compound & symmetry & case & theory & remark & result \\
\hline
N diffusion along the Σ13 (510)[001] symmetric tilt grain boundary in bcc Mo & - & - & r²SCAN & this method missed its lab check & Em(N_i) along [001] 0.76 eV; Em(N_i) along [1-50] 2.36 eV \\
ZrCl4 adsorbed on a free monolayer of MoSe2 & - & coverage 0.66 per nm², intact & HSE06-D3//r²SCAN+rVV10 & not checked against measurements & adsorption energy E_ads (negative = exothermic) -0.82 eV \\
zinc-blende ZnS & F-43m & P on S's site, net spin 1 μB at charge +2 and 0 μB at charge +1 & r²SCAN & one charge is never the lowest (negative U); the spin is unsure; one charge would lose its carrier to a band; such barriers missed their lab check, and real ones can be far lower & classical barrier to hole trapping by the defect in charge state +1, from configuration-coordinate curves 0.36 eV \\
amorphous 3:2:1 indium-gallium-zinc oxide & - & mean spectrum of 8 random O atoms, quenched structure 6, no defects, broadening of 1 eV, energy axis shifted so the ZnO peak matches experiment & r²SCAN with a full core hole & such values missed their lab check; a learned potential made the glass & oxygen K-edge XAS onset (0.25 Mb cross-section threshold) 531.70 eV; center of mass of the O K-edge XAS spectrum between 528 and 548 eV 538.50 eV; energy position E_max of the only O K-edge XAS maximum 533.4 eV \\
AlH(CH3)2* on Al-terminated Al3Ti(110) precovered by CH3* at 8.6 nm⁻² & - & supercell area of 1.4 nm² & rev-vdW-DF2 & an adsorbed state may be short-lived; the layer has a lower arrangement that the search missed; the layer is metastable & sum of net atomic Bader charges over the adsorbate 0.00 e; adsorption-induced work function change 0.28 eV; ω_max of the adsorbate (harmonic) 3002 cm-1 \\
GaN(0001) surface with 3/4 of the topmost Ga atoms terminated by NH2 and the remaining 1/4 by NH3 & - & O atom (in C2H3O2, which has no bond to the surface; bonded to C; accepting 2 H bonds from N; one of 2 alike) of reacted acetic acid (split into C2H3O2 (with no bond to the surface) and H (on N)), θ = 0.95 nm⁻² & HSE06 ΔSCF on r²SCAN+rVV10 geometries & its lab check passed, but had no case like this; the slab has an unscreened polarization field; the slab's own field lowers the top's lines by roughly 0.2 eV against the substrate's; other products may be lower & EB(O 1s) (adsorbate-free surface E_vac = 0, calibrated to one experimental line) 534.68 eV \\
bilayer of GaSe-type Ga2SSe (S-Ga-Ga-Se from the bottom) on PtSe2 in AbC AccA stacking & - & stacking listed bottom to top, anions in uppercase, layers strained to a common in-plane lattice constant & optB86b-vdW & not checked against measurements & valence-band maximum (VBM) vs. vacuum above the slab -5.314 eV; CB edge position vs. top vacuum level -4.056 eV \\
adsorbate-free Ta(110) & - & C atom (in C5MoO5; bonded to O and Mo; one of 2 alike) of the adsorbed product of the step Mo(CO)6 → Mo(CO)5* + CO*, θ = 0.81 nm⁻² & PBEsol ΔSCF on r²SCAN+rVV10 geometries & not checked against measurements; the product may have lower forms & C 1s core-level shift (work function of the adsorbate-free surface added) with respect to C bound to O and Mo in gaseous molybdenum hexacarbonyl -2.72 eV \\
pristine (101) facet of anatase TiO2 & - & Si atom (bonded to 3 H and N; one of 3 alike) of intact adsorbed trisilylamine, θ = 0.86 nm⁻² & HSE06 ΔSCF on r²SCAN+rVV10 geometries & not checked against measurements; at best metastable, as a reacted form is lower & Si 2p3/2 XPS chemical shift vs. the Si atom bonded to 3 H and N in the free SiH3(NSi2H6) molecule -0.24 eV \\
wurtzite AlN & P6_3mc, No. 186 & N(i)–N(i), charge -1, C1 symmetry, local vibrational mode: the highest of 3 found about its light atoms, mainly a stretch of N-N & HSE06 at r²SCAN's lattice & the defect has a further local mode, which wasn't calculated & harmonic vibrational wavenumber 1337 cm-1 \\
hydroxylated monoclinic ZrO2(-111), with 4.5 bridging OH per nm² & - & reaction O-H* + ZnEt2 → O-ZnEt* + C2H6 (first ligand exchange), 1.33 nm² cell & transition-state theory on r²SCAN+rVV10 & this method missed its lab check on barriers; a higher saddle may lie on the way; a lower path may exist & log10 of the rate constant (s⁻¹) for reaction from the adsorbed state at 100 °C -2.0; log10 of the rate constant (s⁻¹) for reaction from the adsorbed state at 200 °C 1.0; log10 of the rate constant (s⁻¹) for reaction from the adsorbed state at 300 °C 3.0; log10 of the rate constant (s⁻¹) for reaction from the adsorbed state at 400 °C 4.4 \\
bond scission of adsorbed CH2CHCH(CH2)O that gives CH2CHCHCH2* and O* on rhodium (100) & - & - & RPBE//rev-vdW-DF2 & not checked against measurements & energy change of the surface reaction, each species adsorbed on its own -0.77 eV \\